Simulation summary

We ran r²SCAN ΔSCF on r²SCAN+rVV10 geometries on a B atom (in BCl2; bonded to 2 Cl, and to C of the surface) of reacted BCl3 (split into BCl2 (on C) and Cl (on C)) on (2×1)-reconstructed bare diamond(100) surface with unbuckled dimers (surface concentration Γ = 0.99 nm⁻²) (remark: its lab check passed, but had no case like this; other products may be lower; less sure, as electrons probably drifted into a level that the hole pulls down) and found that its B 1s binding energy (referenced to the vacuum level of the adsorbate-free surface, calibrated to one measured line) is 197.36 eV.
When an added B atom (bonded to 3 N at 1.46 to 1.50 Å; 6.6 Å into the amorphous Si3N4 from the interface) at a Si dangling bond (backed by three N) with B in place of the Si (charge 0; 6.6 Å into the amorphous Si3N4 from the interface) in a stack of SiO2-on-Si3N4 structure is calculated with HSE06 ΔSCF (remark: atoms' shifts narrowly missed their lab check; one small model of the interface), the B 1s core-level binding energy referenced to the a-Si3N4 VBM (calibrated against one experimental line) is 189.67 eV.
We ran r²SCAN ΔSCF on r²SCAN+rVV10 geometries on a B atom (in BCl2; bonded to 2 Cl, and to N of the surface) of the adsorbed product of the step N-H* + BCl3 → N-BCl2* + HCl on (111) face of TiN with NH filling all positions of the missing next nitrogen layer (surface concentration Γ = 1.08 nm⁻²) (remark: its lab check passed, but had no case like this; an idealized termination; the product may have lower forms) and found that its B 1s core-level binding energy (CLBE, Fermi-level reference, aligned to one measured peak) is 191.47 eV.
We ran r²SCAN ΔSCF on r²SCAN+rVV10 geometries on a B atom (in BCl2; bonded to 2 Cl, and to F of the surface) of reacted BCl3 (split into BCl2F (with F from the slab, with no bond to the surface) and Cl (on Al)) on AlN(10-10), with one F on each top Al and one H on each top N (coverage 1.08 per nm²) (remark: its lab check passed, but had no case like this; other products may be lower) and found that its B 1s binding energy (referenced to the vacuum level of the adsorbate-free surface, calibrated to one measured line) is 200.27 eV.
When a B atom (in BCl2; bonded to 2 Cl, and to 2 O of the surface) of the adsorbed product of the step O-H* + BCl3 → O-BCl2* + HCl on wurtzite ZnO(10-10) hydroxylated to 3.0 terminal and 3.0 bridging OH plus 3.0 adsorbed H2O per nm² (surface concentration Γ = 0.75 nm⁻²) is calculated with r²SCAN ΔSCF on r²SCAN+rVV10 geometries (remark: its lab check passed, but had no case like this; the product may have lower forms), the B 1s binding energy (referenced to the vacuum level of the adsorbate-free surface, calibrated to one measured line) is 197.64 eV.